First-principles data

binary-encounter-Bethe (BEB) theory on G0W0 levels//ωB97X-D3(BJ) run on gaseous AsO2F, name: fluorodioxoarsenic (remark: not checked against measurements) finished: total electron-impact ionization cross section at 200 eV = 6.06 Å², total electron-impact ionization cross section at 500 eV = 3.84 Å², total electron-impact ionization cross section at 1000 eV = 2.40 Å²
binary-encounter-Bethe (BEB) theory on G0W0 levels//ωB97X-D3(BJ) run on gaseous ReO3F, name: fluorotrioxorhenium (remark: not checked against measurements) finished: total electron-impact ionization cross section at 200 eV = 8.46 Å², total electron-impact ionization cross section at 500 eV = 5.44 Å², total electron-impact ionization cross section at 1000 eV = 3.42 Å²
binary-encounter-Bethe (BEB) theory on G0W0 levels//ωB97X-D3(BJ) run on gaseous SiF2Cl2, name: dichlorodifluorosilane (remark: not checked against measurements) finished: total electron-impact ionization cross section at 200 eV = 8.61 Å², total electron-impact ionization cross section at 500 eV = 5.25 Å², total electron-impact ionization cross section at 1000 eV = 3.23 Å²
binary-encounter-Bethe (BEB) theory on G0W0 levels//ωB97X-D3(BJ) run on gaseous TeO3, name: tellurium trioxide (remark: not checked against measurements) finished: total electron-impact ionization cross section at 200 eV = 7.06 Å², total electron-impact ionization cross section at 500 eV = 4.35 Å², total electron-impact ionization cross section at 1000 eV = 2.69 Å²
binary-encounter-Bethe (BEB) theory on G0W0 levels//ωB97X-D3(BJ) run on gaseous OsF6, name: osmium hexafluoride (remark: not checked against measurements) finished: total electron-impact ionization cross section at 200 eV = 10.6 Å², total electron-impact ionization cross section at 500 eV = 7.09 Å², total electron-impact ionization cross section at 1000 eV = 4.54 Å²
binary-encounter-Bethe (BEB) theory on G0W0 levels//ωB97X-D3(BJ) run on gaseous C4F10, name: decafluorobutane (remark: not checked against measurements) finished: total electron-impact ionization cross section at 200 eV = 15.7 Å², total electron-impact ionization cross section at 500 eV = 10.6 Å², total electron-impact ionization cross section at 1000 eV = 6.83 Å²